{"formula": "Bi2Sb2S3Se3", "sg": "Pmc21", "case": "sheet, 1 layer", "xc": "rVV10", "formation energy [eV per atom]": -0.22}
{"formula": "TiNb4Ge3", "sg": "I4/mcm", "case": "(101) surface, 11.2 Å film", "xc": "MS1", "work function [eV]": 4.00}
{"formula": "NiTaO4", "sg": "I41md, tetragonal", "xc": "HSE", "largest spin moment on one atom [μB]": 1.034}
{"formula": "CdZn3Se2Te2(11-20) surface", "sg": "R3m, rhombohedral", "case": "10.5 Å thick film", "xc": "vdW-DF3-opt1", "electron affinity [eV]": 4.23}
{"formula": "AgBiF4(101) surface", "sg": "P4/mmm, tetragonal", "case": "6.5 Å thick film", "xc": "HSE", "mean distance to the nearest neighbour [Å]": 2.313, "distance between the film's outermost nuclei [Å]": 4.835, "shortest distance between two atoms [Å]": 2.198}
{"formula": "Co5Ni2", "sg": "C2/m", "case": "(001) surface, 5.4 Å film", "xc": "GGA-PBEsol", "work function [eV]": 4.38}
{"formula": "epsilon-Au3In(001) surface", "case": "15.4 Å thick film", "xc": "GGA-PBEsol", "surface energy [J/m²]": 0.74}
{"formula": "Zr13V2Ni12Al3", "sg": "Pm, monoclinic", "case": "far configuration", "xc": "SevenNet-0 (machine-learned potential)", "interaction energy of the pair (negative for attraction) [eV]": 0.523}
{"formula": "CoCuAl", "sg": "P21/m", "xc": "GGA-PBEsol", "longitudinal speed of sound in a polycrystal [km/s]": 5.595, "transverse speed of sound in a polycrystal [km/s]": 2.539, "elastic Debye temperature [K]": 372.4}
{"formula": "PtCu5Ni", "sg": "P1, triclinic", "xc": "N12", "remark": "doubtful: it includes the strain energy of another functional's geometry", "formation energy [eV per atom]": -0.08}
{"formula": "CdIn5Al2Sb8", "sg": "I-4, tetragonal", "case": "far configuration", "xc": "MS1", "remark": "doubtful: it includes the strain energy of another functional's geometry", "interaction energy of the pair (negative for attraction) [eV]": 0.102}
{"formula": "Ca2MnPd3As4", "sg": "P-4m2, tetragonal", "case": "Zr_Ca, site fraction 1/8", "xc": "GGA-PBEsol", "substitution energy [eV]": 1.15}
{"formula": "TaCuGe2", "sg": "P4/nmm", "case": "neutral B interstitial, 32-atom cell, from the pure elements", "xc": "SOGGA", "remark": "doubtful: it includes the strain energy of another functional's geometry", "formation energy [eV]": 2.13}
{"formula": "BaPdGeSi2", "sg": "I4mm, tetragonal", "xc": "GGA-PBEsol", "bulk modulus [GPa]": 85}
{"formula": "BaO6Br2", "sg": "C2/c, monoclinic", "xc": "HSE", "computed widest gap near the Fermi level [eV]": 5.997, "computed gap between filled and empty levels [eV]": 5.997}
{"formula": "CaIn2Bi2", "sg": "P63/mmc, hexagonal", "xc": "r²SCAN", "lattice constant a [Å]": 4.606, "lattice constant c [Å]": 18.70, "density [g/cm³]": 6.646, "mean distance to the nearest neighbour [Å]": 2.971, "shortest distance between two atoms [Å]": 2.812}
{"formula": "ZnB2C8N8", "sg": "P-3m1, trigonal", "case": "free-standing 2D crystal, 1 layer thick", "xc": "SCAN+rVV10", "ionization energy [eV]": 10.10}
{"formula": "Sr5Ir3O12", "sg": "P-62m", "case": "Ru substituting for Ir, 1 in 6", "xc": "r2SCAN+D3(BJ)", "remark": "doubtful: the cells may be in different spin or electronic states, so their differences needn't come from the stated change", "substitution energy [eV]": -1.87}
{"formula": "NaTaBr6", "sg": "C2/m, monoclinic", "case": "free-standing 2D crystal, 1 layer thick", "xc": "r2SCAN+D3(BJ)", "formation energy [eV per atom]": -1.36}
{"formula": "Y3Pt2AuZn3", "sg": "P31m, trigonal", "case": "Ni_Pt, site fraction 1/6", "xc": "GGA-PBEsol", "density of states within about 0.4 eV of the Fermi level [states/eV per atom]": 0.647}
{"formula": "Ti2MoPd", "sg": "Fm-3m, cubic", "xc": "r²SCAN", "density of states within about 0.2 eV of the Fermi level [states/eV per atom]": 0.426, "mean Fermi velocity [10⁵ m/s]": 3.915}
{"formula": "Cu4Ge2SeSTe4", "sg": "Cm", "xc": "r2SCAN+SOC", "density of states within about 0.4 eV of the Fermi level [states/eV per atom]": 0.269}
{"formula": "K2PdO2", "sg": "Cmc21, orthorhombic", "case": "V_Pd (q = 0), supercell of 30 atoms", "xc": "r2SCAN+D3(BJ)", "net spin moment of the cell [μB]": 2, "largest spin moment on one atom [μB]": 0.352}
{"formula": "Zn3GeSb4", "sg": "I-42m", "case": "neutral Zn interstitial, 32-atom cell, from the pure elements", "xc": "r2SCAN+SOC", "remark": "doubtful: it includes the strain energy of another functional's geometry", "formation energy [eV]": -0.20}
{"formula": "CaLa", "sg": "P4/nmm", "xc": "GGA-PBEsol", "computed band gap [eV]": 0.00}
{"formula": "NbTi5O12", "sg": "C2/m", "case": "neutral O vacancy (site 4 of 5), 36-atom cell, from the pure elements", "xc": "r²SCAN", "formation energy [eV]": 5.54}
{"formula": "GeSi3", "sg": "P-4m2", "case": "(100) surface, 13.6 Å film, hydrogen-capped", "xc": "HSEsol", "electron affinity [eV]": 3.47}
{"formula": "Ta2MnFe(110) surface", "sg": "P4/mmm, tetragonal", "case": "4.3 Å thick film", "xc": "r²SCAN", "work function [eV]": 4.54}
{"formula": "Ta3AlB8", "sg": "P6/mmm, hexagonal", "case": "Nb_Ta (site 1 of 2), site fraction 1/12", "xc": "GGA-PBEsol", "density of states within about 0.4 eV of the Fermi level [states/eV per atom]": 0.245}
{"formula": "CoCu8", "sg": "I4/mmm, tetragonal", "xc": "r²SCAN", "density of states within about 0.2 eV of the Fermi level [states/eV per atom]": 0.325, "spin polarisation near the Fermi level [%]": -9.83, "largest spin moment on one atom [μB]": 1.848}
{"formula": "double perovskite MgLa2PtO6(010) surface", "case": "5.6 Å thick film", "xc": "GGA-PBEsol", "electron affinity [eV]": 4.77}
{"formula": "Fe4Al3(101) surface", "sg": "I4/mmm, tetragonal", "case": "8.7 Å thick film", "xc": "r²SCAN", "surface energy [J/m²]": 2.20}